Calculated properties

Si2CN4 [No. 41], Gd-for-C substitution by r2SCAN => distance between Gd and its nearest neighbor N in the 0 charge state 2.06 Å, magnitude of the Gd displacement from its lattice site for defect charge 0 1.78 Å, distance between Gd and its nearest neighbor N in the -1 charge state 2.04 Å, magnitude of the Gd displacement from its lattice site for defect charge -1 1.88 Å